compound & space group & case & functional & remark & isotropic HFCC for ¹³C [MHz] & dipolar ¹³C hyperfine coupling constant T (A∥ = a$_{iso}$ + 2T) [MHz] \\
\hline
4H-SiC & P63mc & O on C's site next to a vacancy of C, 4H polytype, charge +1, spin 1/2, on the hexagonal site of C and the quasi-cubic site of C, about Cs symmetry, nucleus: C with 4 Si at 1.87 to 1.90 Å, 1.87 Å from the atom with the most spin, mean of 2 alike & r²SCAN on HSE06 geometries & in a test radical the isotropic part was over 25% off the all-electron value & 30.3 & 5.55 \\